Calculated properties

When the (10-11) surface of Mg2Pd3Sn3 (P63/mcm) (10.9 Å film) is calculated with DFT (PBEsol), the work function φ is 4.3 eV. We ran DFT (PBEsol) on a (110)-oriented surface of Cu7Al3 (C2/m) (10.7 Å thick film) and found that its work function φ is 4.6 eV. When a (001)-oriented surface of Pt7Ag4 (C2/m) (20.1 Å thick film) is calculated with r2SCAN meta-GGA, the work function φ is 5.5 eV. We ran DFT (PBEsol) on a freestanding sheet of Zr3TaS8 (R-3m) (thickness of 3 layers) and found that its work function φ is 5.5 eV. When a (10-10)-oriented surface of Ca2Mg3Ir (P6_3/mmc) (15.3 Å thick film) is calculated with DFT (PBEsol), the work function φ is 3.0 eV. When a (10-10)-oriented surface of Mn2Rh3Sb (P-3m1) (15.0 Å thick film) is calculated with DFT (PBEsol), the work function φ is 4.2 eV. We ran r2SCAN meta-GGA on a Sn dopant on a Sb site in a sheet of Bi2Sb2Ga2Te9 (site fraction 1/4) and found that its work function φ is 5.0 eV. We ran r2SCAN meta-GGA on a (110) slab of Mg2ZrTi (approx. thickness 8 Å, Zn instead of the outermost Mg) and found that its work function φ is 3.6 eV. When the (10-10) surface of Fe2Co2PtNi (P-3m1) (3.5 Å film) is calculated with BEEF-vdW, the work function φ is 4.3 eV. When a (110)-oriented surface of YScAuAg (F-43m) (9.8 Å thick film) is calculated with DFT (PBEsol), the work function φ is 3.4 eV. When a (010)-oriented surface of Zr8N2O (C2/m) (3.8 Å thick film) is calculated with DFT-LDA, the work function φ is 2.9 eV. When a Bi dopant on a Mo site (next to 6 Se) in a sheet of NbMo2Se4Te2 (site fraction 1/6) is calculated with AM05, the work function φ is 5.2 eV.